Computed values

With r²SCAN, we obtain for Sc2S3 (Immm) an E_form of -2.18 eV/atom. When Sc2S3 (Fddd) is measured, the formation enthalpy is -1171.5 kJ/mol, or -2.4284 eV/atom (298 K). With r²SCAN, we obtain for GaGe2Si4As (I-4) a net spin moment of 0.00 μB/atom. Calculations on Fe5O7 (F-43m) with r2SCAN+U yield a net spin moment of 1.17 μB/atom. With r²SCAN, we obtain for Lu3B3N (P-3m1) a mean atomic volume of 13.0 Å³/atom. With HSE, we obtain for Mo3TiN4 (P-6m2) an E_form of -0.74 eV/atom. With r2SCAN+rVV10, we obtain for a (112)-oriented SF7B surface (P-4) an E_surf of 0.10 J m⁻². Calculations on Ti4B4CN (R-3m) with r²SCAN yield a ρ_calc of 4.77 g/cm^3, a decomposition energy (negative if stable) of 63 meV atom⁻¹, an atomisation energy per atom of 6.80 eV/atom and a density of states at the Fermi energy of 0.27 per eV per atom. Calculations on RhLi2 (P6/mmm) with r²SCAN yield a net spin moment of 0.00 μB/atom. With G0W0 from r2SCAN, we obtain for Pt2Ti3LiO (Fd-3m) (start: r²SCAN) an inelastic lifetime τ of 2 eV electrons in the G0W0 approximation of 2.2 fs, a G₀W₀ IMFP for 2 eV electrons of 0.2 nm, a quasihole lifetime at 2 eV from one-shot GW of 4.5 fs, a hole λ_inel (2 eV, G₀W₀) of 0.7 nm and a G₀W₀ IMFP for 5 eV electrons of 0.3 nm. Calculations on Sr2ZrTi(BO3)4 (P-1) with r²SCAN yield a K0 of 111 GPa. Calculations on HfCs2O3 (Cmcm) (temperature: 300) with Boltzmann equation in PET-MAD, on a structure that the potential relaxed and DFT didn't yield a relative coherence contribution to the lattice thermal conductivity at 300 K (BTE, machine-learned potential) of 13.60 %, a four-phonon scattering fraction for heat-carrying phonons at 300 K (BTE, MLIP) of 21.3 %, a Λ50 at 300 K (phonon BTE, MLIP) of 3.2 nm, a MLIP lattice thermal conductivity in the a direction at 300 K from the phonon BTE of 0.71 W/mK, a lattice contribution to the thermal conductivity along b at 300 K (Boltzmann transport, ML interatomic potential) of 0.78 W/mK and a c-axis lattice thermal conductivity at 300 K from the Boltzmann transport equation with a machine-learned potential of 2.60 W/mK. Calculations on Pt5InAs (P4/mmm) with r²SCAN yield a ρ_calc of 16.84 g/cm^3, a decomposition energy (negative if stable) of -9 meV atom⁻¹, an atomisation energy per atom of 5.21 eV/atom and a density of states at the Fermi energy of 0.14 per eV per atom. Calculations on Yb2OsH6 (Fm-3m) with r²SCAN yield a ρ_calc of 9.81 g/cm^3, a decomposition energy (negative if stable) of -152 meV atom⁻¹ and an atomisation energy per atom of 3.59 eV/atom. Calculations on LiCuFeSnS4 (I-4) with r2SCAN with the gap of HSE06, with independent particles yield a 193 nm k value of the film of 1.13 and a thin-film refractive index (n) at λ = 193 nm of 2.38. With r²SCAN, we obtain for Ba11AlSb3As6 (Iba2) a K0 of 26 GPa. With perturbation theory (r2SCAN), we obtain for InNiZrLi (F-43m) (temperature: 600, bands: hse06, carriers: holes, doping: 19) an ε∞ (AMSET input) of 22.1.